Simulation summary

Compound & Symmetry & System & Theory & Remark & Result \\
\hline
trigonal TlCdCsCl6 & P312 & -0.75% biaxial strain in the (0001) plane & rev-vdW-DF2 & - & energy relative to the unstrained cell 0.327 meV/atom; mean in-plane stress, positive in tension -0.183 GPa \\
Cu4SnPbTe6 & Cm & - & HSE & - & volume 29 Å³/atom \\
CaZrGeO5 & C2/c & +0.8% biaxial strain in the (001) plane & GGA-PBEsol & - & theoretical band gap 3.7 eV \\
monoclinic Ga2InY3La3Ge3 & C2 & +3% biaxial strain in the (001) plane & PET-OMat-S (machine-learned potential) & without LO-TO splitting & highest zone-center phonon 174 cm-1 \\